{"compound": "FeIr3", "space_group": "Pm-3m, cubic", "system": "(111) facet", "method": "r2SCAN", "E_vac − EF [eV]": 5.22}
{"compound": "La2Pd3Pb5", "space_group": "Cmc21", "system": "(010) surface", "method": "r2SCAN", "E_vac − EF [eV]": 3.82}
{"compound": "Fe3Ga2", "space_group": "R-3m, rhombohedral", "system": "(10-11) facet", "method": "r2SCAN", "E_vac − EF [eV]": 4.41}
{"compound": "Co5Ni2", "space_group": "C2/m, monoclinic", "system": "(112) facet", "method": "r2SCAN", "E_vac − EF [eV]": 4.98}